DFT results

La2Ni2SbP [P-6m2], neutral P vacancy, 24-atom cell, from the pure elements by WC (remark: doubtful: it includes the strain energy of another functional's geometry) → formation enthalpy 4.25 eV
MgPd5Ga [P4/mmm], neutral Pd vacancy (11-fold site), 28-atom cell, from the pure elements by PET-OMat-S (machine-learned potential) → formation enthalpy 1.12 eV
ZrWN [No. 129], neutral N_{i}, 24-atom supercell, referenced to the pure elements by optPBE-vdW (remark: doubtful: it includes the strain energy of another functional's geometry) → formation enthalpy -3.08 eV
tetragonal Fe2B, neutral Fe_{B}, 24-atom supercell, Fe-rich conditions by PBEsol (remark: doubtful) → formation enthalpy 1.71 eV